According to r2SCAN+rVV10//rev-vdW-DF2, the splitting of adsorbed C2 into 2 adsorbed carbon atoms on the (10$\bar{1}$5) surface of ruthenium (remark: the same calculation in rev-vdW-DF2 missed its lab check) has an activation energy from the adsorbed reactant of 1.80 eV.
According to r2SCAN+rVV10//rev-vdW-DF2, the elementary step Mo(OH)Cl$_4$* + * → MoCl$_4$* + OH* on Mo(111) (remark: the same calculation in rev-vdW-DF2 missed its lab check; the path may rise further; only an estimate, as no saddle converged; further bonds break past the saddle; the top lies below the separated reactants or products) has an activation energy from the adsorbed reactant of 0.00 eV.